Computed values

La2ScPt7P3 [I-4m2]
functional: r2SCAN meta-GGA
stiffness coefficient c11: 251 GPa
stiffness coefficient c12: 109 GPa
stiffness coefficient c13: 134 GPa
stiffness coefficient c33: 251 GPa
stiffness coefficient c44: 73.8 GPa
stiffness coefficient c66: 37.8 GPa

Cr2As [P4/nmm]
functional: r2SCAN meta-GGA
avg. Bader vol. (Cr): 12.3 Å3
avg. Bader vol. (As): 22.0 Å3

La4MgZn5 [P4/mmm]
functional: r2SCAN meta-GGA
plasma energy: 3.56 eV
rms Fermi velocity ⟨v_F²⟩^(1/2): 3.99 ×10⁵ m/s
figure of merit ρ0λ: 17.8 ×10⁻¹⁶ Ω m²
minimum plasma energy ħω_p: 2.78 eV
maximum Drude plasma frequency: 3.89 eV
figure of merit ρλ along the optimal transport axis: 14.9 ×10⁻¹⁶ Ω m²

Ba2LaIrO6 [R-3]
functional: r2SCAN meta-GGA
number of 5p electrons per barium atom in filled states: 5.9
mean energy of the filled barium 5p states measured from the Fermi level: -12.55 eV
number of 5d electrons per lanthanum atom in filled states: 1.3
mean energy of the filled lanthanum 5d states measured from the Fermi level: -3.77 eV
number of 4f electrons per lanthanum atom in filled states: 0.3
mean energy of the filled lanthanum 4f states measured from the Fermi level: -2.94 eV

Ba2ZrRuO6 [Fm-3m]
functional: r2SCAN meta-GGA
site-resolved magnetic moment (Ru): 1.14 μB
site-resolved magnetic moment (O): 0.09 μB

AgIn5 [P4/mmm]
functional: r2SCAN meta-GGA
density of states at the Fermi level: 0.46 per eV per atom

NiTh(PO4)2 [P-3m1]
functional: r2SCAN+U
volume: 13 A^3/atom

C6H5IN2O2 [P-1]
functional: r2SCAN+rVV10
stiffness coefficient c44: 20.2 GPa
stiffness coefficient c55: 11.2 GPa
stiffness coefficient c66: 7.7 GPa
stiffness coefficient c14: -2.7 GPa
stiffness coefficient c15: -0.6 GPa
stiffness coefficient c16: -3.5 GPa

GeNbS3 [Pnma]
functional: r2SCAN+rVV10
density of states at the Fermi level: 0.40 per eV per atom

Nb6MnAs2 [P-62m]
functional: r2SCAN meta-GGA
PDOS(EF) of niobium 4d orbitals per eV per atom of Nb: 0.60
PDOS(EF) of manganese 3d orbitals per eV per atom of Mn: 0.68
PDOS(EF) of arsenic 4s orbitals per eV per atom of As: 0.011
PDOS(EF) of arsenic 4p orbitals per eV per atom of As: 0.086

C6H8O4 [P1]
functional: r2SCAN+rVV10
me*: 2.80 m₀

Ca6IrAu2 [P21/c]
functional: r2SCAN meta-GGA
ΔHf: -0.5 eV atom⁻¹

InPaSe3 [Cmcm]
functional: r2SCAN+rVV10
me*: 12.00 m₀

HfPN3 [C2/c]
functional: r2SCAN meta-GGA
stiffness coefficient c44: 158 GPa
stiffness coefficient c55: 99.2 GPa
stiffness coefficient c66: 125 GPa
stiffness coefficient c15: 36.8 GPa
stiffness coefficient c25: -16.5 GPa
stiffness coefficient c35: 76.5 GPa

Sr2AgAuAs2 [P-6m2]
functional: r2SCAN+rVV10
incompressibility: 62 GPa

Zr2AuGa3 [Fmmm]
functional: r2SCAN meta-GGA
interband contribution to ε2 at 0.5 eV: 42
interband contribution to ε2 at 0.75 eV: 39
interband contribution to ε2 at 1 eV: 34
interband contribution to ε2 at 1.25 eV: 29
interband contribution to ε2 at 1.5 eV: 25
interband contribution to ε2 at 2 eV: 20

Nb2V4C3P3 [C2/c]
functional: r2SCAN meta-GGA
PDOS(EF) of niobium 4d orbitals per eV per atom of Nb: 0.38
PDOS(EF) of vanadium 3d orbitals per eV per atom of V: 0.92
PDOS(EF) of carbon 2p orbitals per eV per atom of C: 0.077
PDOS(EF) of phosphorus 3p orbitals per eV per atom of P: 0.11

Ba3Pt7In2 [R-3m]
functional: r2SCAN meta-GGA
interband contribution to ε2 at 0.5 eV: 64
interband contribution to ε2 at 0.75 eV: 39
interband contribution to ε2 at 1 eV: 36
interband contribution to ε2 at 1.25 eV: 26
interband contribution to ε2 at 1.5 eV: 22
interband contribution to ε2 at 2 eV: 21

YCuPb [P63mc]
functional: r2SCAN meta-GGA
reflectance at 450 nm: 50 %
reflectance at 550 nm: 57 %
reflectance at 633 nm: 60 %
reflectance at 650 nm: 59 %

ScHf2TaCo8 [R3m]
functional: r2SCAN meta-GGA
number of 3d electrons per cobalt atom in filled states: 7.8
mean energy of the filled cobalt 3d states measured from the Fermi level: -2.56 eV

Ca4CuAg3 [Pmm2]
functional: r2SCAN meta-GGA
unscreened intraband plasma energy: 4.81 eV
smallest principal value of unscreened ħω_p: 4.11 eV
lowest plasmon energy: 8.58 eV
−ε′/ε″ (633 nm): 1.0
total solar absorptance of an opaque surface: 29 %
luminous transmittance T_lum for a 10 nm thin film: 43 %

La2Mg5Zn12 [R-3m]
functional: r2SCAN meta-GGA
small-sphere absorption in water over the 400–700 nm range: 12 μm²/μm³
small-sphere absorption in water over the 700–1350 nm range: 3.2 μm²/μm³

C14 Nb2Ni3Si
functional: r2SCAN meta-GGA
unscreened intraband plasma energy: 3.19 eV
smallest principal value of unscreened ħω_p: 2.80 eV
lowest plasmon energy: 20.96 eV
−ε′/ε″ (633 nm): 0.02
total solar absorptance of an opaque surface: 39 %
luminous transmittance T_lum for a 10 nm thin film: 18 %

Ag2HgSiSe2S2 [C2]
functional: HSE06 hybrid DFT
theoretical bandgap energy: 1.3 eV